Calculated properties

ZrCu2SeS2 [Pmma] by a calculation of effective masses (r2SCAN on HSE06's structure, without spin-orbit coupling) -> minimum eigenvalue of the hole effective-mass tensor 0.22 mₑ, mh* along the heaviest direction 2.02 mₑ, separation ΔE between the top valence band and the next lower band at the hole band edge 0.23 eV, minimum interband spacing to the next-higher band over near-edge electron states 0.15 eV, minimum splitting between the top two valence bands near the VBM 0.17 eV, splitting between the spin-up and spin-down conduction band minima 0.00 eV